Simulation summary

orthorhombic InS, +4.5% shear strain between [100] and [001]
functional: SevenNet-0 (machine-learned potential)
remark: doubtful: it relaxed to a cell whose proportions differ from the given one's by over 8%
strain energy: 1.636 meV/atom
shearing stress: 0.444 GPa

2H-CuAlO2 (space group #194), -4.5% uniaxial strain along [0001], other dimensions held
functional: rigid-ion Morse (force field)
strain energy: 56.50 meV/atom
longitudinal stress in uniaxial tension (+) or compression (−): -43.90 GPa

EuBaHfTiO6 (space group #216), -3% biaxial strain in the (001) plane, other dimensions held
functional: CHGNet 0.3.0+D3(BJ) (machine-learned potential)
strain energy: 34.53 meV/atom
average in-plane normal stress (+ tensile, − compressive): -15.29 GPa

Ba3TaTi2O9 (space group #123), +3% uniaxial strain along [110]
functional: MACE-MPA-0 (machine-learned potential)
strain energy: 8.845 meV/atom
longitudinal stress in uniaxial tension (+) or compression (−): 6.885 GPa

SiGe (space group #186), +1.5% shear strain between [11-20] and [1-100]
functional: GFN1-xTB (tight binding)
strain energy: 0.681 meV/atom
shearing stress: 0.583 GPa

hcp La (space group #194), +1.2% uniaxial strain along [11-20]
functional: PET-MAD-S 1.6 (machine-learned potential)
remark: doubtful: it relaxed to a cell whose proportions differ from the given one's by over 8%
strain energy: 0.688 meV/atom
longitudinal stress in uniaxial tension (+) or compression (−): 0.475 GPa

Pt (space group #225), +2.4% biaxial strain in the (111) plane, other dimensions held
functional: PBE
remark: doubtful: it includes the strain energy of another functional's geometry
strain energy: -31.54 meV/atom

Fe7Co4Ni3 (space group #123), -1.5% uniaxial strain along [001]
functional: PBEsol
remark: doubtful
strain energy: 0.528 meV/atom

MoSiC2 (space group #156), +0.8% biaxial strain in the (10-10) plane
functional: PET-OMat-S (machine-learned potential)
strain energy: 1.643 meV/atom
average in-plane normal stress (+ tensile, − compressive): 3.026 GPa

Hf3ZrN4 (space group #12), -3% biaxial strain in the (010) plane
functional: MACE-MPA-0 (machine-learned potential)
strain energy: 33.80 meV/atom
average in-plane normal stress (+ tensile, − compressive): -16.20 GPa

Ti12In2TlSn (space group #187), +0.75% uniaxial strain along [0001]
functional: PW91
remark: doubtful: it includes the strain energy of another functional's geometry
strain energy: -1.374 meV/atom

Ga6N5P (space group #156), +2% biaxial strain in the (0001) plane
functional: GFN1-xTB (tight binding)
strain energy: 6.082 meV/atom
average in-plane normal stress (+ tensile, − compressive): 3.247 GPa